{"formula": "SiBrCl3 adsorbed on Si-terminated TaSi2(10-12)", "xc": "rev-vdW-DF2", "vibrational zero-point energy change accompanying adsorption [eV]": 0.02, "net adsorbate charge (Bader partitioning of the electron density) [e]": -0.04, "adsorbate-induced work function change, one adsorbate per 1.53 nm² [eV]": -0.10, "highest unscaled harmonic adsorbate frequency ω_max [cm-1]": 589}
{"formula": "SiBr2I2 adsorbed on Si-terminated C49-TiSi2(021) (axes a < c < b)", "xc": "rev-vdW-DF2", "remark": "some starts fell apart, so it may be short-lived", "vibrational zero-point energy change accompanying adsorption [eV]": 0.01, "net adsorbate charge (Bader partitioning of the electron density) [e]": -0.03, "adsorbate-induced work function change, one adsorbate per 1.36 nm² [eV]": -0.09, "highest unscaled harmonic adsorbate frequency ω_max [cm-1]": 450}
{"formula": "cod adsorbed on Si-terminated IrSi(011) (axes b < a < c)", "case": "cod: 1,5-cyclooctadiene", "xc": "rev-vdW-DF2", "vibrational zero-point energy change accompanying adsorption [eV]": 0.03, "net adsorbate charge (Bader partitioning of the electron density) [e]": -1.29, "adsorbate-induced work function change, one adsorbate per 1.57 nm² [eV]": -0.48, "highest unscaled harmonic adsorbate frequency ω_max [cm-1]": 2969}
{"formula": "Al(Me-amd)(CH3)2 adsorbed on Al/Co-terminated CoAl(110)", "case": "Me-amd: N,N'-dimethylacetamidinate", "xc": "rev-vdW-DF2", "remark": "a bond is so stretched that an adsorbate may be little more than its pieces", "vibrational zero-point energy change accompanying adsorption [eV]": -0.01, "net adsorbate charge (Bader partitioning of the electron density) [e]": 0.01, "adsorbate-induced work function change, one adsorbate per 0.91 nm² [eV]": -1.44, "highest unscaled harmonic adsorbate frequency ω_max [cm-1]": 3059}
{"formula": "CH2CCHCCH adsorbed on Mo(111)", "xc": "rev-vdW-DF2", "vibrational zero-point energy change accompanying adsorption [eV]": -0.02, "net adsorbate charge (Bader partitioning of the electron density) [e]": -2.23, "adsorbate-induced work function change, one adsorbate per 1.2 nm² [eV]": -0.21, "highest unscaled harmonic adsorbate frequency ω_max [cm-1]": 3018}
{"formula": "N2* on Al/Ir-terminated IrAl(110)", "xc": "rev-vdW-DF2", "vibrational zero-point energy change accompanying adsorption [eV]": 0.07, "net adsorbate charge (Bader partitioning of the electron density) [e]": -0.23, "adsorbate-induced work function change, one adsorbate per 1.02 nm² [eV]": 0.01, "highest unscaled harmonic adsorbate frequency ω_max [cm-1]": 2147}
{"formula": "CH3C(CH2)CH3 adsorbed on Al-terminated γ-TiAl(110)", "xc": "rev-vdW-DF2", "vibrational zero-point energy change accompanying adsorption [eV]": 0.01, "net adsorbate charge (Bader partitioning of the electron density) [e]": -0.07, "adsorbate-induced work function change, one adsorbate per 1.37 nm² [eV]": -0.45, "highest unscaled harmonic adsorbate frequency ω_max [cm-1]": 3120}
{"formula": "SiH3Cl adsorbed on the Si-terminated NiSi2(111) surface", "xc": "rev-vdW-DF2", "vibrational zero-point energy change accompanying adsorption [eV]": 0.02, "net adsorbate charge (Bader partitioning of the electron density) [e]": -0.03, "adsorbate-induced work function change, one adsorbate per 1.15 nm² [eV]": -0.13, "highest unscaled harmonic adsorbate frequency ω_max [cm-1]": 2191}
{"formula": "cyclo[CH2CH2CH2CH2CHCH] adsorbed on Si-terminated tetragonal WSi2(112)", "xc": "rev-vdW-DF2", "vibrational zero-point energy change accompanying adsorption [eV]": 0.04, "net adsorbate charge (Bader partitioning of the electron density) [e]": -1.14, "adsorbate-induced work function change, one adsorbate per 1.24 nm² [eV]": -0.41, "highest unscaled harmonic adsorbate frequency ω_max [cm-1]": 2966}
{"formula": "Ru(0001) with adsorbed cyclo-C(CH2)CHCHCHCH", "xc": "rev-vdW-DF2", "vibrational zero-point energy change accompanying adsorption [eV]": -0.01, "net adsorbate charge (Bader partitioning of the electron density) [e]": -0.46, "adsorbate-induced work function change, one adsorbate per 1.02 nm² [eV]": -0.84, "highest unscaled harmonic adsorbate frequency ω_max [cm-1]": 3099}
{"formula": "W(C6H6)2 adsorbed on the W(110) surface", "xc": "rev-vdW-DF2", "vibrational zero-point energy change accompanying adsorption [eV]": -0.15, "net adsorbate charge (Bader partitioning of the electron density) [e]": -0.66, "adsorbate-induced work function change, one adsorbate per 1.78 nm² [eV]": -1.01, "highest unscaled harmonic adsorbate frequency ω_max [cm-1]": 3106}
{"formula": "MoF6 adsorbed on the Si-terminated Mo5Si3(110) surface", "xc": "rev-vdW-DF2", "vibrational zero-point energy change accompanying adsorption [eV]": -0.03, "net adsorbate charge (Bader partitioning of the electron density) [e]": -1.64, "adsorbate-induced work function change, one adsorbate per 1.01 nm² [eV]": 0.87, "highest unscaled harmonic adsorbate frequency ω_max [cm-1]": 680}